DFT results

[DFT (PBEsol)] beta-Ga2O3 (C2/m), W_Ga center, octahedral Ga site, charge +3: distance from W to O (the 5th to 6th nearest O) = 2.01 Å, stretching force constant between W and O (the 5th to 6th nearest O) = 5.4 eV/Å²
[HSE06 hybrid DFT] monoclinic HfO2 (P21/c), W_Hf center, charge +2: distance from W to O (the nearest O) = 1.86 Å, stretching force constant between W and O (the nearest O) = 16.8 eV/Å², distance from W to O (the 2nd nearest O) = 1.89 Å, stretching force constant between W and O (the 2nd nearest O) = 11.3 eV/Å², distance from W to O (the 3rd nearest O) = 1.96 Å, stretching force constant between W and O (the 3rd nearest O) = 8.6 eV/Å²
[r2SCAN meta-GGA] bixbyite In2O3 (Ia-3), W_In center, C2-symmetric In site, charge +3: distance from W to O (the 4 nearest O) = 1.88 Å, stretching force constant between W and O (the 4 nearest O) = 16.0 eV/Å², distance from W to O (the 5th to 6th nearest O) = 2.11 Å, stretching force constant between W and O (the 5th to 6th nearest O) = 2.1 eV/Å²